Calculated properties

CrV2S4Se2 [#156] | DFT (LDA) | largest spin moment on one atom: 0.787 μB
VNiO4 [#15], (110) surface plane, 9.0 Å thin film | DFT-HSE06 | largest spin moment on one atom: 1.752 μB
NpSeO5, sheet | mBEEF | largest spin moment on one atom: 1.064 μB
zinc-blende SiGe, Na atom occupying a Si lattice site (Na_Si), 1 of 27 replaced | DFT-r2SCAN | largest spin moment on one atom: 0.154 μB